Calculated properties

With PET-MAD-S 1.6 (machine-learned potential), we obtain for Ca4PBiO in I4mm (+0.5% biaxial strain in the (100) plane) an E_strain of 0.396 meV per atom and a direction-averaged in-plane stress σ_ip (positive for tension) of 0.525 GPa.
With DFT (r2SCAN), we obtain for ordered SnSe0.25Te0.75 in P4/mmm, no. 123 (biaxially strained by -3% in the (001) plane) (remark: doubtful) an E_strain of 25.91 meV per atom.
Calculations on rock-salt ZrC in Fm-3m (+4.5% uniaxial strain along [001]) with PET-MAD-S 1.6 (machine-learned potential) yield an E_strain of 30.92 meV per atom and a uniaxial stress (+ tensile, − compressive) of 15.77 GPa.
Calculations on K2PdC2 in P-3m1 (+1.2% uniaxial strain along [0001]) with vdW-DF-cx yield an E_strain of 2.785 meV per atom and a uniaxial stress (+ tensile, − compressive) of 3.041 GPa.